{"compound": "Ru3ScC", "space_group": "Pm-3m", "method": "r2SCAN", "solar absorptance of a flat surface [%]": 49, "−ε1/ε2 at 633 nm": 0.00, "reflectivity R(λ = 633 nm) [%]": 45, "visible light transmittance of a film 10 nm thick [%]": 20, "reflectance contrast between polarisations at 633 nm [points]": 0, "average interband ε2 from 800 to 2500 nm": 20.9}
{"compound": "MgCuAl", "space_group": "Pnma", "method": "r2SCAN+rVV10", "solar absorptance of a flat surface [%]": 25, "−ε1/ε2 at 633 nm": 0.48, "reflectivity R(λ = 633 nm) [%]": 67, "visible light transmittance of a film 10 nm thick [%]": 15, "reflectance contrast between polarisations at 633 nm [points]": 12, "average interband ε2 from 800 to 2500 nm": 57.0}
{"compound": "In3SiTe2", "space_group": "P-3m1", "method": "r2SCAN", "solar absorptance of a flat surface [%]": 42, "−ε1/ε2 at 633 nm": 0.00, "reflectivity R(λ = 633 nm) [%]": 55, "visible light transmittance of a film 10 nm thick [%]": 15, "reflectance contrast between polarisations at 633 nm [points]": 1}
{"compound": "ordered LiIn1.5Al0.5", "space_group": "Pmma", "method": "r2SCAN", "solar absorptance of a flat surface [%]": 28, "−ε1/ε2 at 250 nm": 2.75, "reflectivity R(λ = 250 nm) [%]": 79, "visible light transmittance of a film 10 nm thick [%]": 10, "reflectance contrast between polarisations at 250 nm [points]": 3}
{"compound": "ordered Sr0.5Ca0.5Al2", "space_group": "F-43m", "method": "r2SCAN", "solar absorptance of a flat surface [%]": 34, "−ε1/ε2 at 633 nm": 0.43, "reflectivity R(λ = 633 nm) [%]": 59, "visible light transmittance of a film 10 nm thick [%]": 29, "reflectance contrast between polarisations at 633 nm [points]": 0, "Ep,mid/Ep,max of the three principal plasma energies": 1}
{"compound": "GaInS", "space_group": "P-3m1", "method": "r2SCAN+rVV10", "solar absorptance of a flat surface [%]": 40, "−ε1/ε2 at 633 nm": 0.53, "reflectivity R(λ = 633 nm) [%]": 62, "visible light transmittance of a film 10 nm thick [%]": 51, "reflectance contrast between polarisations at 633 nm [points]": 24, "Ep,mid/Ep,max of the three principal plasma energies": 1}
{"compound": "InCuPd2", "space_group": "I4/mmm", "method": "r2SCAN", "solar absorptance of a flat surface [%]": 33, "−ε1/ε2 at 633 nm": 0.42, "reflectivity R(λ = 633 nm) [%]": 59, "visible light transmittance of a film 10 nm thick [%]": 31, "reflectance contrast between polarisations at 633 nm [points]": 10, "Ep,mid/Ep,max of the three principal plasma energies": 0.72}
{"compound": "Al2Cu4Pt", "space_group": "I4/mmm", "method": "r2SCAN", "solar absorptance of a flat surface [%]": 26, "−ε1/ε2 at 800 nm": 1.67, "reflectivity R(λ = 800 nm) [%]": 82, "visible light transmittance of a film 10 nm thick [%]": 42, "reflectance contrast between polarisations at 800 nm [points]": 1, "Ep,mid/Ep,max of the three principal plasma energies": 1}
{"compound": "Rh5Hf3", "space_group": "Pbam", "method": "r2SCAN", "solar absorptance of a flat surface [%]": 44, "−ε1/ε2 at 633 nm": 0.00, "reflectivity R(λ = 633 nm) [%]": 56, "visible light transmittance of a film 10 nm thick [%]": 21, "reflectance contrast between polarisations at 633 nm [points]": 5, "Ep,mid/Ep,max of the three principal plasma energies": 0.99}
{"compound": "ThSbN", "space_group": "P4/nmm", "method": "r2SCAN+rVV10", "solar absorptance of a flat surface [%]": 44, "−ε1/ε2 at 633 nm": 0.30, "reflectivity R(λ = 633 nm) [%]": 59}
{"compound": "SrSnP", "space_group": "P4/nmm", "method": "r2SCAN", "solar absorptance of a flat surface [%]": 56, "−ε1/ε2 at 633 nm": 0.00, "reflectivity R(λ = 633 nm) [%]": 40, "visible light transmittance of a film 10 nm thick [%]": 43, "reflectance contrast between polarisations at 633 nm [points]": 1, "Ep,mid/Ep,max of the three principal plasma energies": 1}
{"compound": "niobium tin carbide MAX phase", "method": "r2SCAN", "solar absorptance of a flat surface [%]": 40, "−ε1/ε2 at 532 nm": 0.00, "reflectivity R(λ = 532 nm) [%]": 44, "visible light transmittance of a film 10 nm thick [%]": 31, "reflectance contrast between polarisations at 532 nm [points]": 19}
{"compound": "Pd2SbTe", "space_group": "P-6m2", "method": "r2SCAN", "solar absorptance of a flat surface [%]": 29, "−ε1/ε2 at 800 nm": 0.86, "reflectivity R(λ = 800 nm) [%]": 74, "visible light transmittance of a film 10 nm thick [%]": 31, "reflectance contrast between polarisations at 800 nm [points]": 4, "Ep,mid/Ep,max of the three principal plasma energies": 1}
{"compound": "InBi", "space_group": "P4/nmm", "method": "r2SCAN", "solar absorptance of a flat surface [%]": 27, "−ε1/ε2 at 1550 nm": 0.00, "reflectivity R(λ = 1550 nm) [%]": 66, "reflectance contrast between polarisations at 1550 nm [points]": 5, "Ep,mid/Ep,max of the three principal plasma energies": 1}
{"compound": "AlBaSi3", "space_group": "I4mm", "method": "r2SCAN", "solar absorptance of a flat surface [%]": 39, "−ε1/ε2 at 300 nm": 0.75, "reflectivity R(λ = 300 nm) [%]": 64, "visible light transmittance of a film 10 nm thick [%]": 22, "reflectance contrast between polarisations at 300 nm [points]": 14, "Ep,mid/Ep,max of the three principal plasma energies": 1}
{"compound": "PtCa2", "space_group": "Pnma", "method": "r2SCAN", "solar absorptance of a flat surface [%]": 43, "−ε1/ε2 at 555 nm": 0.76, "reflectivity R(λ = 555 nm) [%]": 65, "visible light transmittance of a film 10 nm thick [%]": 45, "reflectance contrast between polarisations at 555 nm [points]": 3}
{"compound": "PdPrSi3", "space_group": "I4mm", "method": "r2SCAN", "solar absorptance of a flat surface [%]": 39, "−ε1/ε2 at 300 nm": 0.50, "reflectivity R(λ = 300 nm) [%]": 58, "visible light transmittance of a film 10 nm thick [%]": 19, "reflectance contrast between polarisations at 300 nm [points]": 3, "Ep,mid/Ep,max of the three principal plasma energies": 1}
{"compound": "TiO", "space_group": "P-62m", "method": "r2SCAN+rVV10", "solar absorptance of a flat surface [%]": 47, "−ε1/ε2 at 633 nm": 0.00, "reflectivity R(λ = 633 nm) [%]": 52, "reflectance contrast between polarisations at 633 nm [points]": 0, "visible light transmittance of a film 10 nm thick [%]": 17}
{"compound": "ZrCl", "space_group": "P-3m1", "method": "r2SCAN+rVV10", "solar absorptance of a flat surface [%]": 59, "−ε1/ε2 at 633 nm": 0.00, "reflectivity R(λ = 633 nm) [%]": 44, "visible light transmittance of a film 10 nm thick [%]": 34, "reflectance contrast between polarisations at 633 nm [points]": 12, "average interband ε2 from 800 to 2500 nm": 11.0}
{"compound": "AlZrAu2", "space_group": "Fm-3m", "method": "r2SCAN", "solar absorptance of a flat surface [%]": 43, "−ε1/ε2 at 633 nm": 0.07, "reflectivity R(λ = 633 nm) [%]": 57, "visible light transmittance of a film 10 nm thick [%]": 23, "reflectance contrast between polarisations at 633 nm [points]": 0, "Ep,mid/Ep,max of the three principal plasma energies": 1}
{"compound": "Pb4Tl4Ba", "space_group": "I4/mmm", "method": "r2SCAN+rVV10", "solar absorptance of a flat surface [%]": 28, "−ε1/ε2 at 633 nm": 0.54, "reflectivity R(λ = 633 nm) [%]": 71, "visible light transmittance of a film 10 nm thick [%]": 15, "reflectance contrast between polarisations at 633 nm [points]": 3, "Ep,mid/Ep,max of the three principal plasma energies": 0.75}
{"compound": "Ca4In2N", "space_group": "I41/amd", "method": "r2SCAN+rVV10", "solar absorptance of a flat surface [%]": 55, "−ε1/ε2 at 633 nm": 0.00, "reflectivity R(λ = 633 nm) [%]": 50, "visible light transmittance of a film 10 nm thick [%]": 30, "reflectance contrast between polarisations at 633 nm [points]": 5, "Ep,mid/Ep,max of the three principal plasma energies": 1}
{"compound": "Tl4Sr", "space_group": "I4/mmm", "method": "r2SCAN", "solar absorptance of a flat surface [%]": 25, "−ε1/ε2 at 633 nm": 1.00, "reflectivity R(λ = 633 nm) [%]": 78, "visible light transmittance of a film 10 nm thick [%]": 21}
{"compound": "Ni2BaP2", "space_group": "I4/mmm", "method": "r2SCAN", "solar absorptance of a flat surface [%]": 47, "−ε1/ε2 at 633 nm": 0.12, "reflectivity R(λ = 633 nm) [%]": 38, "visible light transmittance of a film 10 nm thick [%]": 53, "reflectance contrast between polarisations at 633 nm [points]": 13}